First-principles data

1. tetragonal ordered Hf0.5Zr0.5O2 (P-421m), neutral Hf-on-Zr antisite defect, 24-atom host supercell: DFT-PBEsol calculated largest gap near E_F 3.762 eV, calculated energy gap between occupied and unoccupied states 3.762 eV
2. K3Na3B2S6 (P-1), Sb substituting for S (site 2 of 3), 1 in 12: HSE06@PBE (remark: doubtful) calculated largest gap near E_F 1.240 eV